First-principles data

Crystal  Space group  Functional  Mean energy of a set of vacancies [eV]
Ti8Sb  R-3  r2SCAN meta-GGA  1.72